Within LAK with a full core hole on r2SCAN geometries, an O atom (neighbours Ga at 1.87 Å (which has 4 O), In at 2.06 Å (4 O), Zn at 2.14 Å (4 O); 2.46 Å from the defect) at an O vacancy (charge +2; the missing O was bonded to 2 Ga and 1 Zn; nearest metals Zn at 1.7 Å, Ga at 2.6 Å, Ga at 2.8 Å, Ga at 3.6 Å and Ga at 3.7 Å) in reduced-density amorphous InGaZnO4 (ρ = 5.24 g cm⁻³) (broadening = 1 eV, energy calibrated to expt. ZnO peak) (remark: not checked against measurements; a learned potential made the glass; includes a lasting rearrangement of the glass) is found to have a peak cross-section of the O K-edge absorption (1st of 3 peaks) of 0.35 Mb, a peak cross-section of the O K-edge absorption (2nd of 3 peaks) of 1.24 Mb and a peak cross-section of the O K-edge absorption (3rd of 3 peaks) of 0.41 Mb.